## WZr3S2Se6 (No. 156), neutral selenium vacancy defect (VSe) (site 3 of 6), 36 atoms/cell
rVV10 results
density of states within about 0.4 eV of the Fermi energy: 0.361 states/eV per atom

## NbRuCuAl (No. 47)
r2SCAN results
density of states within about 0.4 eV of the Fermi energy: 0.487 states/eV per atom

## hcp cadmium (10-10) surface (No. 194), 10.2 Å thick layer
PBE+D3 results
density of states within about 0.4 eV of the Fermi energy: 0.357 states/eV per atom

## Si5C (No. 119), boron atom occupying a carbon lattice site (BC), 1 out of 5
LAK results
remark: doubtful
density of states within about 0.4 eV of the Fermi energy: 0.130 states/eV per atom

## VMoCo2Si2 (No. 115)
PBE results
remark: doubtful
density of states within about 0.4 eV of the Fermi energy: 0.737 states/eV per atom

## ReTe2 (Pa-3), Bi substituting for Te, 12.5% Bi
PBE results
density of states within about 0.4 eV of the Fermi energy: 0.899 states/eV per atom

## gold diantimonide (No. 205), platinum atom occupying a gold lattice site (PtAu), 1 out of 8
PBEsol results
density of states within about 0.4 eV of the Fermi energy: 0.421 states/eV per atom

## Ge5C3 (Cm), As substituting for C (site 2 of 3), 11.1% As
r2SCAN results
density of states within about 0.4 eV of the Fermi energy: 0.153 states/eV per atom

## Nb3Ir (No. 223), neutral niobium vacancy defect (VNb), 32 atoms/cell
PBEsol results
density of states within about 0.4 eV of the Fermi energy: 0.800 states/eV per atom

## rutile vanadium dioxide, neutral vanadium vacancy defect (Va_V), 24 atoms/cell
PBEsol results
density of states within about 0.4 eV of the Fermi energy: 0.325 states/eV per atom
DOS spin polarization near EF: 51.84 %
net spin magnetic moment per cell: 2.928 μ_B
largest atomic spin magnetic moment: 0.643 μ_B

## YPdAl (P31m)
PBEsol results
density of states within about 0.4 eV of the Fermi energy: 0.666 states/eV per atom

## HfZr2TiSi4 (Pm), Nb substituting for Zr (site 1 of 2), 12.5% Nb
PBE results
density of states within about 0.4 eV of the Fermi energy: 0.355 states/eV per atom

## BaNi2P4 (No. 139)
PBEsol results
density of states within about 0.4 eV of the Fermi energy: 0.372 states/eV per atom

## rock-salt SmO
PBE results
remark: doubtful
density of states within about 0.4 eV of the Fermi energy: 2.421 states/eV per atom
DOS spin polarization near EF: 93.23 %

## delta-molybdenum mononitride (No. 186), oxygen atom occupying a nitrogen lattice site (ON) (site 2 of 2), doped with 12.5% oxygen
LDA results
density of states within about 0.4 eV of the Fermi energy: 0.375 states/eV per atom

## ordered MoGe1.25Si0.75 (No. 6)
PBE results
density of states within about 0.4 eV of the Fermi energy: 0.130 states/eV per atom